With PBE0-D3(BJ)/SMD//B3LYP-D4 with no outer waters, we obtain for the aqueous conversion of [VO(C6H5O2)(OH)(H2O)2]⁺ (distorted octahedral, singlet, ligand bound by 1 phenolic O and 1 phenolic OH, protonated at coordinated phenolic O) to [VO(C6H5O2)(OH)(H2O)3]⁺ (octahedral, singlet, ligand bound by 1 phenolic O, protonated at phenolic O) (balanced by liquid water; ligand, in any protonation state: catecholate) (remark: not checked against measurements) a standard Gibbs energy change at 25 °C of 16.5 kJ/mol.

With ωB97M-V//ωB97X-D3(BJ), we obtain for the gas-phase dissociation NEt2⁺ (rearranged) → CH3CHNCH2CH3 + H⁺ (parent molecule: diethylaminyl radical) (remark: not checked against measurements) a dissociation energy at 0 K of 9.63 eV.

With HISS, we obtain for a near-interface C dangling bond (top-layer C_Si, three C–C back bonds) in model 4 of polar-face 4H-SiC/SiO2 (0.9 Å into the 4H-SiC from interface 1, the Si face, (0001), of 4H-SiC against SiO2, total charge 0, reaction: C-H + HF → C-F + H2) (remark: one path at one site in one model; an end point may not be fully relaxed; not checked against measurements) an energy of the initial state relative to the neutral passivated site alone and HF in the gas of 0.25 eV, an energy of the final state relative to the neutral passivated site alone and HF in the gas of 1.34 eV and a reaction energy from separated reactants to separated products of 1.11 eV.

With HSE06, we obtain for wurtzite GaN with Sc on 41.7% of the cation sites (stress-free, one quasi-random Ga28Sc20N48 cell) a lattice constant a of 3.336 Å and a lattice constant c of 5.200 Å.

With PBEsol, we obtain for Mn on the Si site at the Σ11 (113)[1-10] symmetric tilt grain boundary in fluorite CoSi2 (one solute atom per 0.94 nm²) (remark: not checked against measurements; the fracture surfaces are metastable) a Rice-Wang change in the work of separation per solute atom (negative if embrittling) (solute left where the cleavage finds it) of 0.39 eV.

Calculations on an inhibitor layer of octylphosphonic acid (bound by OctPO3H2 → PC8H18O3* + ½ H2) on clean Mo(110) surface (1.54 nm² cell) with optB88-vdW//r2SCAN+rVV10 (remark: r2SCAN+rVV10 missed its lab check on layers' densities and losses) yield a reaction energy per added molecule (from 0 to 0.7 per nm²) of -3.41 eV, a reaction energy per added molecule (from 0.7 to 1.3 per nm²) of -3.49 eV, a reaction energy per added molecule (from 1.3 to 2 per nm²) of -3.23 eV, a reaction energy per added molecule (from 2 to 2.6 per nm²) of -3.29 eV, a reaction energy per added molecule (from 2.6 to 3.3 per nm²) of -3.68 eV and a reaction energy per added molecule (from 3.3 to 3.9 per nm²) of -4.12 eV.

Calculations on a Ga atom (bonded to 4 O; to 5 O without the defect; 3.88 Å from the defect) at interstitial H (charge +1; as a hydroxyl; nearest metals Zn at 2.3 Å, Ga at 2.4 Å, In at 2.5 Å, In at 2.8 Å and Zn at 3.0 Å) in a-InGaZnO4 (cooling rate 3 K/ps) with r2SCAN (remark: such values missed their lab check; a learned potential made the glass; includes a lasting rearrangement of the glass) yield a quadrupole coupling C_Q of ⁷¹Ga of 20.6 MHz and a field-gradient asymmetry η of 0.84.

Calculations on single Mo atom on freestanding pristine monolayer 1T-HfSe2 with rev-vdW-DF2 on r2SCAN+rVV10 geometries (remark: the same calculation in r2SCAN+rVV10 missed its lab check; may not be converged) yield a binding energy (at its deepest site, against the free atom, positive if bound) of 3.89 eV and an energy relative to the free atom (at the transition state for passing through) of -2.18 eV.